According to harmonic transition-state theory on optB88-vdW//rev-vdW-DF2, the reaction Ru(dmbd)(CO)3* → Ru(CH3C(CH)C(CH2)CH3)(CO)3* + H* on Ru(10-11) (dmbd: 2,3-dimethylbutadiene) (remark: the same calculation in rev-vdW-DF2 missed its lab check on barriers; it probably has a faster way to split) has a log10 of the forward rate constant in s⁻¹ (200 °C) of 10.7, a log10 of the forward rate constant in s⁻¹ (300 °C) of 11.1, a log10 of the forward rate constant in s⁻¹ (400 °C) of 11.5, a log10 of the backward rate constant in s⁻¹ (300 °C, per site at unit coverages) of 4.3 and a log10 of the reaction probability per collision from the gas (300 °C) of 0.0. At the harmonic transition-state theory on optB88-vdW//rev-vdW-DF2 level, the reaction CH3C(CH2)CH2* → tmm* + H* on Cu(111) (tmm: trimethylenemethane) (remark: the same calculation in rev-vdW-DF2 missed its lab check on barriers) shows a log10 of the forward rate constant in s⁻¹ (200 °C) of 1.7, a log10 of the forward rate constant in s⁻¹ (300 °C) of 3.6, a log10 of the forward rate constant in s⁻¹ (400 °C) of 4.9 and a log10 of the backward rate constant in s⁻¹ (300 °C, per site at unit coverages) of 7.2. At the harmonic transition-state theory on r2SCAN+rVV10//rev-vdW-DF2 level, the reaction MoCpCl2* → MoCl2* + (Cp)* on Mo(110) (remark: the same calculation in rev-vdW-DF2 missed its lab check on barriers; only an estimate, as no saddle converged) shows a log10 of the forward rate constant in s⁻¹ (200 °C) of 3.0, a log10 of the forward rate constant in s⁻¹ (300 °C) of 4.6, a log10 of the forward rate constant in s⁻¹ (400 °C) of 5.7 and a log10 of the backward rate constant in s⁻¹ (300 °C, per site at unit coverages) of 1.1. At the harmonic transition-state theory on r2SCAN+rVV10//rev-vdW-DF2 level, SiF3(ads) → SiF2(ads) + F(ads) on Si-terminated RhSi(011) (MnP type, axes b < a < c) (remark: the same calculation in rev-vdW-DF2 missed its lab check on barriers) shows a log10 of the forward rate constant in s⁻¹ (200 °C) of 10.8, a log10 of the forward rate constant in s⁻¹ (300 °C) of 11.0, a log10 of the forward rate constant in s⁻¹ (400 °C) of 11.2 and a log10 of the backward rate constant in s⁻¹ (300 °C, per site at unit coverages) of 8.0.